Simulation summary

- FeTiSbO6 in P-31c: r²SCAN+U magnitude of the O quadrupole coupling constant 4.82 MHz, position of the highest-frequency peak in the oxygen NQR spectrum 1.29 MHz